{"compound": "ZrO2:Sn (6.25 cat%) in the monoclinic P21/c phase", "system": "on a (001) polar-phase template at 0% epitaxial strain, in its own energetically favored orientation, one Zr30Sn2O64 quasirandom configuration", "method": "r2SCAN+rVV10", "monoclinic angle [degrees]": 98.4, "volume per cation site [Å³]": 34.78, "mean in-plane stress (positive if tensile) [GPa]": -0.3}
{"compound": "monoclinic HfO2, space group P21/c, with Ca on 3.12% and Ta on 6.25% of cation sites", "system": "no applied stress, one SQS realization with cell contents Hf29Ta2CaO64", "method": "r2SCAN+rVV10", "monoclinic angle [degrees]": 99.2, "volume per cation site [Å³]": 34.22}
{"compound": "ZrO2 in the monoclinic P21/c phase, Y substituting on 6.25% of cation sites and Cl on 3.12% of anion sites", "system": "no applied stress, one SQS realization with cell contents Zr30Y2O62Cl2", "method": "r2SCAN+rVV10", "monoclinic angle [degrees]": 98.8, "volume per cation site [Å³]": 35.58}
{"compound": "monoclinic (P21/c) Hf0.5Zr0.5O2 with Y on 12.5% of the cation sites and Mo on 6.25% of the cation sites", "system": "stress-free, one quasi-random Hf13Zr13Y4Mo2O64 cell", "method": "r2SCAN+rVV10", "monoclinic angle [degrees]": 99.0, "volume per cation site [Å³]": 35.02}
{"compound": "monoclinic (P21/c) ZrO2 with Ge on 3.12% of the cation sites and Sn on 3.12% of the cation sites", "system": "stress-free, one quasi-random Zr30GeSnO64 cell", "method": "r2SCAN+rVV10", "monoclinic angle [degrees]": 98.9, "volume per cation site [Å³]": 35.03}
{"compound": "monoclinic (P21/c) ZrO2 with Ba on 3.12% of the cation sites and Mo on 3.12% of the cation sites", "system": "stress-free, one quasi-random Zr30BaMoO64 cell", "method": "r2SCAN+rVV10", "monoclinic angle [degrees]": 98.6, "volume per cation site [Å³]": 35.22}